r2SCAN meta-GGA run on tetragonal HfAl₃ (I4/mmm), freestanding nanowire (growth direction [110], diameter 1.28 nm), D022, Al₃₁Hf₁₁ per repeat unit, i.e. 42 atoms finished: mean relative bond-length change Δd/d_0 on relaxing the ideal bulk-truncated structure = -1.2 %, maximum internuclear distance across the wire = 11.4 Å
r2SCAN meta-GGA run on orthorhombic IrSi (iridium monosilicide) (Pnma), freestanding nanowire (growth direction [010], diameter 1.33 nm), Ir₁₆Si₁₆ per period, 32 atoms in total finished: mean relative bond-length change Δd/d_0 on relaxing the ideal bulk-truncated structure = -1.2 %, maximum internuclear distance across the wire = 13.1 Å
r2SCAN meta-GGA run on OsAl (Pm-3m), free-standing 0.45 nm diameter [110] nanowire, 5 atoms per repeat, as Al3Os2 (remark: partly reconstructed from the ideal cut; magnetic here, unlike the bulk, perhaps spuriously) finished: mean relative bond-length change Δd/d_0 on relaxing the ideal bulk-truncated structure = 3.5 %, maximum internuclear distance across the wire = 3.5 Å
r2SCAN meta-GGA run on hexagonal TaSi₂ (tantalum disilicide) (P6₂22), freestanding nanowire (growth direction [0001], diameter 1 nm), Ta₁₂Si₂₄ per period, 36 atoms in total (remark: partly reconstructed from the ideal cut) finished: mean relative bond-length change Δd/d_0 on relaxing the ideal bulk-truncated structure = 2.7 %, maximum internuclear distance across the wire = 9.3 Å